Calculated properties

gaseous Ta(allyl)Cl4, name: (allyl)tetrachlorotantalum by ωB97X-D3(BJ) => smallest Cl-Ta-allyl angle 87 degrees, largest Cl-Ta-allyl angle 146 degrees